Calculated properties

the reaction Al(CH3)3* → Al(CH3)2* + CH3* on Al-terminated θ-CuAl2(001) precovered with 2.2 acac per nm², 1.83 nm² cell, acac: acetylacetonate / optB88-vdW//rev-vdW-DF2 (remark: the same calculation in rev-vdW-DF2 missed its lab check on clean surfaces' barriers; the layer has a lower arrangement that the search missed; the layer rearranges into a higher form than its reference, and a lower one may exist; the barrier may be too low, as DFT didn't follow the whole path; getting through the layer probably has a higher barrier; it binds differently on the clean surface; the clean surface's cell may differ in width) / change in apparent activation energy relative to the clean surface, both measured from the gas phase 1.28 eV